{"formula": "CuTi4InSe8", "sg": "#119", "case": "neutral Se monovacancy (next to 1 Cu and 3 Ti), 28 atoms/cell", "xc": "PBEsol+DMFT", "largest paramagnetic-state d-shell local moment at long times [Bohr magnetons]": 0.601, "maximum instantaneous local moment of a d shell [Bohr magnetons]": 1.619}
{"formula": "MgVGe", "sg": "#129", "case": "neutral Ge self-interstitial, 24 atoms/cell", "xc": "MS-PBEl", "mean density of states in a window of roughly ±0.4 eV centred on E_F [states/eV per atom]": 0.323}
{"formula": "LaCoC", "sg": "#14", "case": "(010) facet, d_slab = 9.3 Å", "xc": "r²SCAN", "mean density of states in a window of roughly ±0.2 eV centred on E_F [states/eV per atom]": 0.419}
{"formula": "YO2", "sg": "#12", "case": "(010) facet, d_slab = 9.3 Å", "xc": "r²SCAN", "ionisation energy [eV]": 4.18}
{"formula": "WPt2Al4", "sg": "#12", "xc": "PBEsol", "mean density of states in a window of roughly ±0.4 eV centred on E_F [states/eV per atom]": 0.617}
{"formula": "Cs2MgBr4", "sg": "#139", "case": "(100) facet, d_slab = 10.7 Å", "xc": "LDA", "E_surf [J/m2]": 0.22}
{"formula": "Nb3CrAl2C2", "sg": "#156", "case": "Zn dopant on an Al site (15-fold site), 1 out of 8", "xc": "HSE06", "mean density of states in a window of roughly ±0.4 eV centred on E_F [states/eV per atom]": 0.305}
{"formula": "Pb7Se4Te3", "sg": "Immm", "case": "neutral Se vacancy (site 1 of 2), 28-atom cell, from the pure elements", "xc": "HSE06", "remark": "doubtful: it includes the strain energy of another functional's geometry", "formation enthalpy [eV]": 2.56}
{"formula": "TiCrC", "sg": "#160", "xc": "r²SCAN", "a [Å]": 2.974, "c-axis length [Å]": 13.25, "ρ [g cm⁻³]": 5.492, "average nearest-neighbor distance [Å]": 2.000, "shortest nearest-neighbor distance [Å]": 1.940}
{"formula": "Al3In5P8", "sg": "#12", "xc": "r²SCAN", "mean atomic volume [A^3/atom]": 19.4}
{"formula": "Sn6SiO8", "sg": "#216", "xc": "PBEsol", "incompressibility [GPa]": 42}
{"formula": "AgF2H", "sg": "#166", "case": "(11-20) facet, d_slab = 9.2 Å", "xc": "WC", "remark": "doubtful: it includes the strain energy of another functional's geometry", "E_surf [J/m2]": 0.18}
{"formula": "MgCd2HgS4", "sg": "Pm", "case": "Ag substituting for Mg, 1 in 4", "xc": "r²SCAN", "ΔE_sub [eV]": 4.02}
{"formula": "CoAg2Cu3", "sg": "P-3m1", "xc": "HSE06", "remark": "doubtful: the cells may be in different spin or electronic states, so their differences needn't come from the stated change", "net magnetization [Bohr magnetons per atom]": 0.32}
{"formula": "Tl3FeCl5", "sg": "#69", "case": "Mn dopant on a Tl site (9-fold site), 1 out of 12", "xc": "HSE06", "remark": "doubtful", "computed largest spacing between adjacent energy levels near the Fermi level [eV]": 1.996}
{"formula": "Sn7C", "sg": "#115", "xc": "HSE06", "computed band gap E_g [eV]": 0.00}
{"formula": "Mg2ZrTiO6", "sg": "#146", "xc": "PBEsol+U", "remark": "doubtful: it includes the strain energy of another functional's geometry", "energy relative to the composition-weighted average of MgTiO3 and MgZrO3 in their R3c forms [meV per atom]": 7.799}
{"formula": "Ba2ZrSnO6", "sg": "#123", "case": "neutral O monovacancy (next to 2 Zr), supercell size: 30 atoms, reference: pure elements", "xc": "MACE-MPA-0 (machine-learned potential)", "formation enthalpy [eV]": 5.63}
{"formula": "Pd9SnPb2", "sg": "P-3m1", "xc": "SCAN+rVV10", "mean atomic volume [A^3/atom]": 16.3}
{"formula": "Hf2Sn2S7Se", "sg": "P3m1", "case": "neutral Sn vacancy (next to 3 S and 3 Se), 36-atom cell, from the pure elements", "xc": "SevenNet-0 (machine-learned potential)", "remark": "doubtful: it includes the strain energy of another functional's geometry", "formation enthalpy [eV]": 2.13}
{"formula": "CrAl2", "sg": "I41/amd", "case": "(001) surface, 17.3 Å film", "xc": "HSE06", "mean density of states in a window of roughly ±0.2 eV centred on E_F [states/eV per atom]": 0.345, "spin polarization ratio near the Fermi energy [%]": -18.55, "largest local magnetic moment (spin contribution) [Bohr magnetons]": 3.810}
{"formula": "Ca5Au4In", "sg": "#123", "case": "Pt dopant on an Au site (site 2 of 2), 1 out of 16", "xc": "r²SCAN", "ΔE_sub [eV]": -0.21}
{"formula": "Cu11Sb3", "sg": "Pm", "xc": "HSE06", "mean density of states in a window of roughly ±0.4 eV centred on E_F [states/eV per atom]": 0.173}
{"formula": "ZrTi3N2", "sg": "#38", "case": "(010) facet, d_slab = 3.5 Å", "xc": "PBEsol", "mean density of states in a window of roughly ±0.2 eV centred on E_F [states/eV per atom]": 0.764}
{"formula": "CaIn2SnBi2", "sg": "#26", "case": "(110) facet, d_slab = 8.6 Å", "xc": "PBEsol", "remark": "doubtful: the cells may differ in a second way, such as a distortion that only some of them made, so their differences needn't come from the stated change", "E_surf [J/m2]": 0.45}
{"formula": "Co3Cu2Al8", "sg": "Cmmm", "xc": "HSE06", "mean density of states in a window of roughly ±0.4 eV centred on E_F [states/eV per atom]": 0.249}
{"formula": "Ga2Al5P4Sb3", "sg": "R3m", "xc": "r²SCAN", "computed E_gap (HOMO-LUMO) [eV]": 0.175}
{"formula": "V7Mo2", "sg": "#12", "case": "(100) facet, d_slab = 13.5 Å", "xc": "PET-OMAD-S (machine-learned potential)", "E_surf [J/m2]": 3.01}
{"formula": "SrPtGa3", "sg": "#63", "case": "(100) facet, d_slab = 6.3 Å", "xc": "HSEsol", "mean density of states in a window of roughly ±0.2 eV centred on E_F [states/eV per atom]": 0.383}
{"formula": "K2Ni3S4", "sg": "#70", "case": "(010) facet, d_slab = 9.9 Å", "xc": "CHGNet 0.3.0 (machine-learned potential)", "E_surf [J/m2]": 0.41}
{"formula": "NaMn3O6", "sg": "#12", "xc": "SCAN+rVV10", "net magnetization [Bohr magnetons per atom]": 0.80}
{"formula": "Cr4Fe5", "sg": "#139", "case": "Co dopant on a Cr site, 1 out of 12", "xc": "SOGGA11", "mean density of states in a window of roughly ±0.4 eV centred on E_F [states/eV per atom]": 1.118, "spin polarization ratio near the Fermi energy [%]": 8.58, "total spin magnetic moment of the cell [Bohr magnetons]": 31.67, "largest local magnetic moment (spin contribution) [Bohr magnetons]": 2.184}